r²SCAN+rVV10 predicts that a free-standing (100) film of 4 cation layers cut from tetragonal (P42/nmc) HfO2 (indexed on a 3.6 × 3.6 × 5.2 Å cell, bare) (remark: not checked against measurements; the film left that phase as it relaxed, and what it became depends on the search; the k-mesh can miss a band edge) has an ionisation energy (mean of both faces) of 6.06 eV, an electron affinity (mean of both faces) of 1.84 eV and a calculated band gap (counting any surface states) of 4.22 eV.

r²SCAN+rVV10 predicts that a free-standing (-111) film of 5 cation layers cut from monoclinic (P21/c) ZrO2 (2×1 cell, bare) (remark: the same calculation in HSE06 missed its lab check; the k-mesh can miss a band edge) has an ionisation energy (from the bulk band edge, mean of both faces) of 7.16 eV.

r²SCAN+rVV10 gives a free-standing (001) film of 4 cation layers cut from monoclinic (P21/c) Hf0.5Zr0.5O2 (Hf and Zr in alternate planes, in-plane lattice relaxed, with areas as cut, bare) (remark: not checked against measurements; the film left that phase as it relaxed, and what it became depends on the search; the k-mesh can miss a band edge) an ionisation energy (mean of both faces) of 8.43 eV, an electron affinity (mean of both faces) of 3.51 eV and a calculated band gap (counting any surface states) of 4.92 eV.